Relaxed structures from a DFT study of anatase TiO2 with 1 Zn for Ti and 2 F for O in 16 formula units; lowest arrangement found, stress-free

They can include metastable forms, forms that only their symmetry keeps from distorting, and reference structures, such as a clean host or a free molecule. Many lattices were held, and may come from another functional. Learned potentials proposed many of the starting structures, and made any amorphous part.

A crystal, started in the anatase structure (Ti15ZnO30F2), loosely relaxed in PBEsol with the lattice free:
{"group": "Pmm2", "cell": {"a": 7.562, "b": 7.568, "c": 9.605}, "sites": [["F", "1a", 0, 0, 0.26], ["F", "1c", 0.5, 0, 0.7356], ["O", "1a", 0, 0, 0.7099], ["O", "1b", 0, 0.5, 0.2952], ["O", "1b", 0, 0.5, 0.7117], ["O", "1c", 0.5, 0, 0.2752], ["O", "1d", 0.5, 0.5, 0.2966], ["O", "1d", 0.5, 0.5, 0.7177], ["O", "2e", 0.2294, 0, 0.442], ["O", "2e", 0.2501, 0, 0.0388], ["O", "2f", 0.2487, 0.5, 0.0444], ["O", "2f", 0.2501, 0.5, 0.4587], ["O", "2g", 0, 0.2518, 0.9579], ["O", "2g", 0, 0.2527, 0.5474], ["O", "2h", 0.5, 0.2519, 0.5549], ["O", "2h", 0.5, 0.2539, 0.9615], ["O", "4i", 0.2485, 0.2507, 0.207], ["O", "4i", 0.2507, 0.2494, 0.794], ["Ti", "1a", 0, 0, 0.5128], ["Ti", "1b", 0, 0.5, 0.5018], ["Ti", "1d", 0.5, 0.5, 0.5001], ["Ti", "2e", 0.2625, 0, 0.246], ["Ti", "2f", 0.2489, 0.5, 0.2504], ["Ti", "2g", 0, 0.2535, 0.7538], ["Ti", "2h", 0.5, 0.2614, 0.7511], ["Ti", "4i", 0.251, 0.2501, 0.0008], ["Zn", "1c", 0.5, 0, 0.4934]]}

A crystal, started in the anatase structure (Ti15ZnO30F2), loosely relaxed in PBEsol with the lattice free:
{"group": "Pm", "cell": {"a": 7.542, "b": 7.583, "c": 9.582, "beta": 90.08}, "sites": [["F", "1b", 0.5024, 0.5, 0.02], ["F", "1b", 0.7554, 0.5, 0.2941], ["O", "1a", 0.002, 0, 0.4596], ["O", "1a", 0.0025, 0, 0.0458], ["O", "1a", 0.251, 0, 0.7097], ["O", "1a", 0.2514, 0, 0.2943], ["O", "1a", 0.5003, 0, 0.0332], ["O", "1a", 0.5015, 0, 0.4571], ["O", "1a", 0.7504, 0, 0.7119], ["O", "1a", 0.7518, 0, 0.2957], ["O", "1b", 0.0028, 0.5, 0.0451], ["O", "1b", 0.2456, 0.5, 0.3005], ["O", "1b", 0.2468, 0.5, 0.7115], ["O", "1b", 0.505, 0.5, 0.4745], ["O", "1b", 0.7518, 0.5, 0.7134], ["O", "1b", 0.9963, 0.5, 0.4591], ["O", "2c", 0.0011, 0.2477, 0.7965], ["O", "2c", 0.2491, 0.2493, 0.5459], ["O", "2c", 0.2518, 0.252, 0.9601], ["O", "2c", 0.5009, 0.2491, 0.7916], ["O", "2c", 0.504, 0.2458, 0.1983], ["O", "2c", 0.751, 0.2509, 0.9601], ["O", "2c", 0.7547, 0.2476, 0.5474], ["O", "2c", 0.999, 0.2503, 0.2101], ["Ti", "1a", 0.002, 0, 0.2509], ["Ti", "1a", 0.2507, 0, 0.5033], ["Ti", "1a", 0.5017, 0, 0.2527], ["Ti", "1a", 0.7534, 0, 0.5023], ["Ti", "1b", 0.017, 0.5, 0.2554], ["Ti", "1b", 0.2496, 0.5, 0.5068], ["Ti", "1b", 0.7432, 0.5, 0.5177], ["Ti", "2c", 0.0016, 0.2516, 0.0041], ["Ti", "2c", 0.2515, 0.2495, 0.7521], ["Ti", "2c", 0.5008, 0.2384, 0.0025], ["Ti", "2c", 0.7514, 0.2458, 0.7542], ["Zn", "1b", 0.4941, 0.5, 0.2582]]}

A crystal, started in the anatase structure (Ti15ZnO30F2), loosely relaxed in PBEsol with the lattice free:
{"group": "C2", "cell": {"a": 10.695, "b": 10.688, "c": 9.594, "beta": 90.12}, "sites": [["F", "4c", 0.1235, 0.8696, 0.5417], ["O", "4c", 0.0002, 0.4987, 0.7063], ["O", "4c", 0.0008, 0.2509, 0.2068], ["O", "4c", 0.0009, 0.7467, 0.7946], ["O", "4c", 0.002, 0.9984, 0.7184], ["O", "4c", 0.1235, 0.6258, 0.4564], ["O", "4c", 0.124, 0.8763, 0.9598], ["O", "4c", 0.1249, 0.375, 0.957], ["O", "4c", 0.1254, 0.6255, 0.0408], ["O", "4c", 0.1261, 0.1262, 0.0415], ["O", "4c", 0.1266, 0.3753, 0.542], ["O", "4c", 0.1309, 0.1247, 0.4523], ["O", "4c", 0.247, 0.499, 0.2054], ["O", "4c", 0.2482, 0.7528, 0.7061], ["O", "4c", 0.2485, 0.5005, 0.7933], ["O", "4c", 0.2493, 0.2485, 0.7076], ["Ti", "2a", 0, 0.2505, 0], ["Ti", "2a", 0, 0.7452, 0], ["Ti", "2b", 0, 0.4991, 0.5], ["Ti", "4c", 0.12, 0.8804, 0.7632], ["Ti", "4c", 0.1248, 0.6245, 0.2522], ["Ti", "4c", 0.1257, 0.3736, 0.7486], ["Ti", "4c", 0.1262, 0.1262, 0.2471], ["Ti", "4c", 0.2427, 0.2417, 0.4968], ["Ti", "4c", 0.2472, 0.5012, 0.9982], ["Zn", "2b", 0, 0.0088, 0.5]]}

A crystal, started in the anatase structure (Ti15ZnO30F2), loosely relaxed in PBEsol with the lattice free:
{"group": "Pm", "cell": {"a": 7.548, "b": 7.581, "c": 9.614, "beta": 90.1}, "sites": [["F", "1a", 0.4972, 0, 0.4602], ["F", "1b", 0.7494, 0.5, 0.7392], ["O", "1a", 0.003, 0, 0.0421], ["O", "1a", 0.0032, 0, 0.4533], ["O", "1a", 0.2472, 0, 0.7075], ["O", "1a", 0.2542, 0, 0.2958], ["O", "1a", 0.4997, 0, 0.0406], ["O", "1a", 0.7454, 0, 0.2823], ["O", "1a", 0.7488, 0, 0.7225], ["O", "1b", 0.0003, 0.5, 0.0423], ["O", "1b", 0.0021, 0.5, 0.454], ["O", "1b", 0.2486, 0.5, 0.7053], ["O", "1b", 0.2487, 0.5, 0.2896], ["O", "1b", 0.4965, 0.5, 0.4526], ["O", "1b", 0.4999, 0.5, 0.0401], ["O", "1b", 0.7493, 0.5, 0.2912], ["O", "2c", 0.0017, 0.2501, 0.2064], ["O", "2c", 0.2497, 0.2504, 0.9566], ["O", "2c", 0.2516, 0.2497, 0.5428], ["O", "2c", 0.4957, 0.2519, 0.2048], ["O", "2c", 0.4987, 0.2518, 0.7938], ["O", "2c", 0.7475, 0.2704, 0.5581], ["O", "2c", 0.7498, 0.2489, 0.9613], ["O", "2c", 0.9999, 0.2517, 0.7939], ["Ti", "1a", 0.2328, 0, 0.4975], ["Ti", "1a", 0.5078, 0, 0.2365], ["Ti", "1a", 0.9991, 0, 0.2471], ["Ti", "1b", 0.0028, 0.5, 0.247], ["Ti", "1b", 0.2491, 0.5, 0.501], ["Ti", "1b", 0.4943, 0.5, 0.248], ["Ti", "1b", 0.7495, 0.5, 0.4884], ["Ti", "2c", 0.0001, 0.2501, 0.0004], ["Ti", "2c", 0.2491, 0.2488, 0.7484], ["Ti", "2c", 0.4987, 0.2538, 0.9984], ["Ti", "2c", 0.7498, 0.2368, 0.7534], ["Zn", "1a", 0.7567, 0, 0.5027]]}

A crystal, started in the anatase structure (Ti15ZnO30F2), loosely relaxed in PBEsol with the lattice free:
{"group": "P-4m2", "cell": {"a": 7.573, "c": 9.609}, "sites": [["F", "2g", 0, 0.5, 0.2332], ["O", "2e", 0, 0, 0.2234], ["O", "2f", 0.5, 0.5, 0.2092], ["O", "2g", 0, 0.5, 0.7916], ["O", "4j", 0, 0.251, 0.4611], ["O", "4j", 0, 0.2673, 0.0563], ["O", "4k", 0.2511, 0.5, 0.5427], ["O", "4k", 0.2525, 0.5, 0.9541], ["O", "8l", 0.2501, 0.2522, 0.2938], ["Ti", "1b", 0.5, 0.5, 0], ["Ti", "2g", 0, 0.5, 0.9887], ["Ti", "4i", 0.2497, 0.2497, 0.5], ["Ti", "4j", 0, 0.2366, 0.253], ["Ti", "4k", 0.2539, 0.5, 0.7475], ["Zn", "1a", 0, 0, 0]]}

A crystal, started in the anatase structure (Ti15ZnO30F2), relaxed in PBEsol with the lattice free:
{"group": "P-4m2", "cell": {"a": 7.568, "c": 9.563}, "sites": [["F", "2f", 0.5, 0.5, 0.2653], ["O", "2e", 0, 0, 0.2923], ["O", "2g", 0, 0.5, 0.2797], ["O", "2g", 0, 0.5, 0.7046], ["O", "4j", 0, 0.2482, 0.9565], ["O", "4j", 0, 0.2498, 0.542], ["O", "4k", 0.2453, 0.5, 0.4452], ["O", "4k", 0.2474, 0.5, 0.0384], ["O", "8l", 0.2503, 0.2516, 0.7925], ["Ti", "1d", 0, 0, 0.5], ["Ti", "2g", 0, 0.5, 0.5003], ["Ti", "4h", 0.2506, 0.2506, 0], ["Ti", "4j", 0, 0.2495, 0.7504], ["Ti", "4k", 0.2379, 0.5, 0.2484], ["Zn", "1c", 0.5, 0.5, 0.5]]}

A crystal, started in the anatase structure (Ti15ZnO30F2), relaxed in r2SCAN+rVV10 with the lattice free:
{"group": "P-4m2", "cell": {"a": 7.577, "c": 9.533}, "sites": [["F", "2f", 0.5, 0.5, 0.2658], ["O", "2e", 0, 0, 0.2915], ["O", "2g", 0, 0.5, 0.2796], ["O", "2g", 0, 0.5, 0.7056], ["O", "4j", 0, 0.2482, 0.957], ["O", "4j", 0, 0.2497, 0.5417], ["O", "4k", 0.2452, 0.5, 0.4463], ["O", "4k", 0.2475, 0.5, 0.0382], ["O", "8l", 0.2505, 0.2521, 0.7918], ["Ti", "1d", 0, 0, 0.5], ["Ti", "2g", 0, 0.5, 0.5009], ["Ti", "4h", 0.2509, 0.2509, 0], ["Ti", "4j", 0, 0.2494, 0.7506], ["Ti", "4k", 0.238, 0.5, 0.2492], ["Zn", "1c", 0.5, 0.5, 0.5]]}

A crystal, started in the anatase structure (Ti15ZnO30F2), relaxed in LDA with the lattice free:
{"group": "P-4m2", "cell": {"a": 7.508, "c": 9.468}, "sites": [["F", "2f", 0.5, 0.5, 0.2651], ["O", "2e", 0, 0, 0.2919], ["O", "2g", 0, 0.5, 0.2806], ["O", "2g", 0, 0.5, 0.7052], ["O", "4j", 0, 0.2481, 0.957], ["O", "4j", 0, 0.2499, 0.5415], ["O", "4k", 0.2463, 0.5, 0.4463], ["O", "4k", 0.2474, 0.5, 0.0384], ["O", "8l", 0.2503, 0.2522, 0.7919], ["Ti", "1d", 0, 0, 0.5], ["Ti", "2g", 0, 0.5, 0.4997], ["Ti", "4h", 0.2505, 0.2505, 0], ["Ti", "4j", 0, 0.2498, 0.7501], ["Ti", "4k", 0.2387, 0.5, 0.2488], ["Zn", "1c", 0.5, 0.5, 0.5]]}
